[HSE06+D3] AlGa₇Te₃Se₅ in P3m1, at 2 gigapascals: volume change = -6.969 %
[r2SCAN] Ru₅Nb₃Ti₂ in P4/mmm, at 5 gigapascals: volume change = -1.968 %
[r2SCAN] Ta2WMoN4 in P3m1, at 4 GPa: volume change = -1.087 %
[PBEsol] Al₂CoFe₄ in R3̄m, at 2 gigapascals: volume change = -1.092 %
[r2SCAN] Cu₈Ge in I4/mmm, at 10 gigapascals: volume change = -5.495 %
[r2SCAN] Cd₄SSe₂Te in P4/mmm, at 3 gigapascals: volume change = -4.071 %
[r2SCAN+D3(BJ)] SbGaSe₂Te in R3m, at 2 gigapascals: volume change = -4.669 %
[r2SCAN+D3(BJ)] BNH2 in P43212, at 2 GPa: volume change = -12.30 %
[HSE06+D3] GaIn₇Se₅S₃ in P3m1, at 1.5 gigapascals: volume change = -5.554 %
[r2SCAN] V₂MgO₄ in I4₁/amd, at 5 gigapascals: volume change = -2.502 %
[HSE06] Mg₂Pb₂SSe₃ in P4mm, at 4.5 gigapascals: volume change = -7.215 %
[r2SCAN] In₅Ag in I4/mcm, at 2 gigapascals: volume change = -3.713 %
[HSE06] AgInTe2 in I-42d, at 1 GPa: volume change = -2.366 %
[HSE06] Cd₆S₅Te in R3, at 4.5 gigapascals: volume change = -6.844 %
[PBEsol] aluminum trihydride (AlH₃) in R3̄c, at 10 gigapascals: volume change = -15.95 %
[HSE06+D3] CdI2-type SiS2 in P-3m1, at 8 GPa: volume change = -14.55 %
[PBEsol] tetragonal V₂ZnO₄, at 2 gigapascals: volume change = -1.004 %
[r2SCAN] bilayer nickelate La-326, at 4 gigapascals: volume change = -2.542 %
[HSE06] stannous selenide (SnSe) in I4/m, at 3 gigapascals: volume change = -14.35 %
[r2SCAN] MgCuZn2O4 in I-42m, at 6 GPa: volume change = -3.856 %
[r2SCAN] TiNbMo2O6 in R3, at 2.5 GPa: volume change = -1.282 %
[HSE06] TaCs₂OBr₅ in I4mm, at 6 gigapascals: volume change = -24.79 %
[HSE06] NiCs₂TeO₆ in P3̄m1, at 8 gigapascals: volume change = -16.00 %
[r2SCAN] Ge5Si2 in R3m, at 6 GPa: volume change = -6.303 %
[r2SCAN] Al₂Ti₄CN in P3̄1m, at 10 gigapascals: volume change = -5.539 %
[r2SCAN] AlGa₃Co₄ in R3̄m, at 6 gigapascals: volume change = -2.754 %
[r2SCAN+rVV10] GaBNSb in P3m1, at 4.5 gigapascals: volume change = -5.003 %
[r2SCAN+rVV10] Ge₃Te₄ in R3̄m, at 1 gigapascals: volume change = -2.519 %
[PBEsol] GaMnNi₂ in I4/mmm, at 10 gigapascals: volume change = -4.748 %
[r2SCAN] Ti₂Zr₂HfO₁₀ in R3m, at 15 gigapascals: volume change = -4.995 %
[r2SCAN] Hf₃SrBa₂O₉ in P4/mmm, at 6 gigapascals: volume change = -3.110 %
[HSE06] Al₇PAs₂Sb₄ in R3m, at 4 gigapascals: volume change = -5.389 %